| Formula | Symmetry | System | Theory | Result |
|---|---|---|---|---|
| orthorhombic O3PbTi | Amm2 | on the lattice of BaTiO3 | DFT-PBE | calculated bandgap 2.10 eV |
| tetragonal CoGeRuSi | P4mm | - | PET-OMat-S (machine-learned potential) | lowest optical-branch frequency at the BZ center (negative for an imaginary mode) 120.6 1/cm |
| monoclinic HfN6Zr5 | C2/m | - | PET-OMAD-S (machine-learned potential) | polycrystalline shear modulus in the Voigt-Reuss-Hill approximation 137.3 GPa; E_Hill 347.2 GPa |
| ThCr2Si2-type As2BaRh2 | - | +1% uniaxial strain along [100] | PW91 | average DOS within approximately ±0.2 eV of the Fermi level 0.773 states/eV per atom; strain-induced change in total energy 0.782 meV per atom; σ_uniaxial (tensile > 0) 0.922 GPa |